C at the Cu Σ3 (111)[1-10] symmetric tilt GB (fcc), lowest-energy interstitial site, one solute atom per 0.66 nm² by r²SCAN (remark: this method missed its lab check) => E_seg relative to an interstitial site in bulk Cu (negative if bound) -0.04 eV
interfacial O in the Cu(111)/Ta-TaN(0001) coincidence interface (Ta-terminated TaN, WC structure type), A = 0.66 nm² per solute, coincidence lattice of 4:3 surface meshes, azimuthal rotation 30°, TaN strained by -0.6% and -0.6% by RPBE (remark: not checked against measurements; an idealized interface, with no sites tried inside the TaN) => segregation energy at the most stable site, relative to an interstitial site in bulk Cu (negative = favorable segregation) -2.71 eV
O-doped Cu(111)/bilayer graphene coincidence interface, area per solute 0.66 nm², commensurate at 12:13 surface cells, twist angle of 16.1°, in-plane strains of -1.5% and -1.5% in the graphene by RPBE+D4 (remark: not checked against measurements; an idealized interface, with no sites tried inside the graphene) => segregation energy at the most stable site, relative to an interstitial site in bulk Cu (negative = favorable segregation) -1.94 eV
carbon segregated at the Cu(111)∥Al-terminated wz-AlN(0001) coincidence interface, most favourable interstitial site, a single solute atom per 0.72 nm², 13:9 in-plane cell ratio, misoriented by 13.9°, AlN strained -2.2%/-2.2% by r²SCAN (remark: not checked against measurements; an idealized interface, with no sites tried inside the AlN) => E_seg relative to an interstitial site in bulk Cu (negative if bound) -0.74 eV
interfacial O in the Cu(111)/Ti-TiN(111) coincidence interface (Ti-terminated TiN), A = 0.66 nm² per solute, coincidence lattice of 4:3 surface meshes, azimuthal rotation 30°, TiN strained by -2.4% and -2.4% by GGA-PBEsol (remark: not checked against measurements; an idealized interface, with no sites tried inside the TiN) => segregation energy at the most stable site, relative to an interstitial site in bulk Cu (negative = favorable segregation) -3.05 eV
interfacial O in the Cu(111)/bcc-Ta(110) coincidence-lattice supercell, A = 0.78 nm² per solute, coincidence lattice of 14:10 surface meshes, azimuthal rotation 10.2°, Ta strained by 3.1% and -2.7% by RPBE (remark: not checked against measurements; an idealized interface, with no sites tried inside the Ta) => segregation energy at the most stable site, relative to an interstitial site in bulk Cu (negative = favorable segregation) -4.03 eV
N at the coincidence interface of Cu(111) with β-Si3N4(0001), one solute atom per 0.50 nm², matched at 9:1 surface cells, rotated by 0°, Si3N4 strained by -0.3% and -0.3% by r²SCAN (remark: not checked against measurements; an idealized interface, with no sites tried inside the Si3N4) => segregation energy at the most stable site, relative to an interstitial site in bulk Cu (negative = favorable segregation) -1.94 eV
H at the coincidence interface of Cu(111) with C-terminated 3C-SiC(-1-1-1), one solute atom per 0.72 nm², matched at 13:9 surface cells, rotated by 13.9°, SiC strained by -1.4% and -1.4% by RPBE (remark: not checked against measurements; an idealized interface, with no sites tried inside the SiC) => segregation energy at the most stable site, relative to an interstitial site in bulk Cu (negative = favorable segregation) -0.60 eV
C at the coincidence boundary between Cu (111) and Ti (0001), A = 0.66 nm² per solute, coincidence lattice of 4:3 surface meshes, azimuthal rotation 30°, Ti strained by -0.6% and -0.6% by GGA-PBEsol (remark: not checked against measurements; an idealized interface, with no sites tried inside the Ti; a lower, rearranged form isn't counted) => segregation energy at the most stable site, relative to an interstitial site in bulk Cu (negative = favorable segregation) -2.17 eV
N at the coherent interface of Cu(111) with two sheets of h-BN, one solute atom per 0.66 nm², matched at 1:1 surface cells, rotated by 0°, BN strained by 0.7% and 0.7% by RPBE+D4 (remark: not checked against measurements; an idealized interface, with no sites tried inside the BN) => segregation energy at the most stable site, relative to an interstitial site in bulk Cu (negative = favorable segregation) -1.17 eV
O at the coincidence interface of Cu(111) with O-terminated α-quartz SiO2(0001), most open Cu site substituted (one solute per 0.66 nm²), 4:1 commensurate cells, misorientation 0°, SiO2 strains 2.8% and 2.8% by r²SCAN (remark: not checked against measurements; an idealized interface, with no sites tried inside the SiO2; the solute relaxes over 1 Å off that site) => E_seg relative to an interstitial site in bulk Cu (negative if bound) 0.44 eV
O segregant at the Al-terminated Cu(111)/α-Al2O3(0001) coincidence interface, most open Cu site substituted (one solute per 0.72 nm²), 13:4 commensurate cells, misorientation 13.9°, Al2O3 strains -4.2% and -4.2% by r²SCAN (remark: not checked against measurements; an idealized interface, with no sites tried inside the Al2O3; the cell's two interfaces act on each other across the thin layer) => E_seg relative to an interstitial site in bulk Cu (negative if bound) -0.14 eV